Simulation summary

biaxially strained H-passivated Si(001)-2×1 (ε = +1.5%), neutral Sb atom on Si's site, simulation cell of area 2.44 nm² by RPBE//r2SCAN+rVV10 (remark: r2SCAN+rVV10 missed its lab check; a state is metallic, and so sensitive to the k-mesh) → E_seg (9th → 6th atomic layer), negative when favorable 0 eV, segregation energy from the ninth atomic layer to the top atomic layer, with that site's H gone to the gas as ½ H2 (negative if favourable) -1.39 eV
the reaction CH3CH2I* → CH3CHI* + H* on Rh(111) precovered with 3.0 CH2CHCH2 per nm², 1.01 nm² cell by optB88-vdW//rev-vdW-DF2 (remark: not checked against measurements; the layer rearranges into a higher form than its reference, and a lower one may exist; an adsorbed state may be short-lived) → reaction energy for separately adsorbed reactants and products 0.48 eV
wurtzite AlN, nearest-neighbor Ca_Al–Zn_Al pair, minimum-energy configuration at every charge state by hybrid DFT (HSE06) (remark: not checked against measurements) → lowest principal value of the defect elastic dipole, q = -1, Fermi energy at the valence-band maximum (expansion positive) 11.0 eV, middle principal elastic dipole moment at charge -1, Fermi level at VBM (sign convention: positive expands the crystal) 27.0 eV, highest principal component of the elastic dipole tensor, P_max (charge state -1, Fermi level at the valence band maximum, positive for expansion of the host) 27.1 eV
amorphous SiO2 with 4.1 OH per nm², band of the O-H stretch of hydrogen-bonded OH bonded to Si (the lower in wavenumber of 2 such; one mode per cell) at the reacting site after the step (O)2Hf(NEtMe)2* + H2O → (O)2Hf(NEtMe)(OH)* + HNEtMe (earlier: Hf(NEtMe)4 binds at O-H and loses NEtMe as HNEtMe, then the grafted group loses NEtMe as HNEtMe to another O-H), 1.5 nm² cell by rev-vdW-DF2 (remark: such values missed their lab check in r2SCAN+rVV10; one small patch, and a learned potential made the glass; the product may have lower forms) → harmonic frequency ω 3188 cm⁻¹
CrF₃(011̄2) surface at its five-coordinated site, reaction Cr* + F* + HCl(g) → CrCl* + HF(g) at a top Cr atom (originally bonded to 5 F), cell area 1.27 nm² by ωB97M-V//r2SCAN+rVV10 (remark: not checked against measurements; a state may be metastable) → ligand uptake energy (negative = exothermic) -0.16 eV
wurtzite GaN [P6₃mc, No. 186], nearest-neighbor Fe_Ga–Sc_Ga pair, charge +1, spin 2, about C1 symmetry, nucleus: Ga with 4 N at 1.93 to 2.01 Å, 3.15 Å from the atom with the most spin by hybrid DFT (HSE06) (remark: the isotropic part lacks core polarization) → A_iso(⁶⁹Ga) 22.3 MHz, Ga-69 dipolar hyperfine constant A_dip (A∥ = A_iso + 2A_dip) 0.12 MHz
porous low-k organosilicate glass (SiCOH) with two methyl groups per three Si atoms (simulated as Si₂₇C₁₈O₄₅H₅₄), reaction Si-CH3 + H2S → Si-SH + CH4 of one molecule with one Si-CH3 bond, in the cleavage product of one 1.84 Å bond selected for a low-lying TS, attacked Si originally coordinated to 3 O and 1 C, departing C to 3 H and 1 Si at 111°, 111° and 111° relative to that bond by r2SCAN+rVV10 (remark: the glass is a bond-switching model) → internuclear distance r between the attacked silicon and the sulfur of the attacking molecule 2.13 Å
RuO₂ [P4₂/mnm, No. 136], phosphorus diffusing interstitially, along the fastest axis, parallel to the (001) plane, PH₃ and H₂ partial pressures of 1 bar each, dilute-solution approximation, compound formation neglected by PBEsol + harmonic transition-state theory on rescaled r2SCAN geometries and vibrations (remark: not checked against measurements; run without spin, though r2SCAN would give the crystal moments; one saddle of the network is mostly a move of host atoms, with an assumed prefactor; a lower path may have been missed; beyond the dilute limit, so only a formal value) → log₁₀ of the permeability Φ (atoms m⁻¹ s⁻¹) at 400 °C 6.6, log₁₀ of the permeability Φ (atoms m⁻¹ s⁻¹) at 800 °C 12.6
Ru [P63/mmc], free-standing 0.68 nm thick (11-20) film, 5 atomic layers, with 5 N atoms/nm² adsorbed in an ordered layer on the top face by RPBE on rescaled r2SCAN geometries (remark: this method missed its lab check on elements' work functions) → (Φ_top + Φ_bottom)/2 4.55 eV
reaction H2* → 2 H* on Al-terminated γ-TiAl(110) precovered with 11.0 Cl per nm², A = 1.37 nm² by harmonic transition-state theory on r2SCAN+rVV10//rev-vdW-DF2 (remark: the same calculation in rev-vdW-DF2 missed its lab check on clean surfaces' barriers; the layer has a lower arrangement that the search missed; the barrier may be too high, as the path starts above the reactants' lowest state; the surface itself rearranges; counts from the reactant's rearranged layer; the top may be too high, as its layer is in a higher form than the reactant's; may include a further rebuilding of the surface; the layer is metastable; the saddle is mainly another motion than the bond's breaking; the slab's lower magnetic state isn't used) → log10 of the reactive sticking coefficient at 300 °C, neglecting site blocking by the layer -15.5
amorphous In-Ga-Zn-O (In:Ga:Zn = 2:1:2), Zn atom (bonded to 4 O; 3.84 Å from the defect) at an O vacancy (charge 0; the missing O was bonded to 3 In and 1 Zn; nearest metals In at 1.7 Å, Zn at 1.8 Å, In at 2.1 Å, In at 2.6 Å and Zn at 3.5 Å) by HSE06 on r2SCAN geometries (remark: such values missed their lab check; a learned potential made the glass) → C_Q(⁶⁷Zn) -25.2 MHz
RuAl [Pm-3m], N-N pair (interstitial N), CsCl type structure, 108-site supercell, 4.24 Å apart, sharing 1 host neighbour, each N beside 2 Al and 4 Ru by DFT (r2SCAN) → relaxation volume change ΔV_rel on pairing 0.2 Å³, greatest distance moved by a host atom 0.33 Å, QTAIM atomic charge q(N) -1.70 e, closest N-Al contact 1.82 Å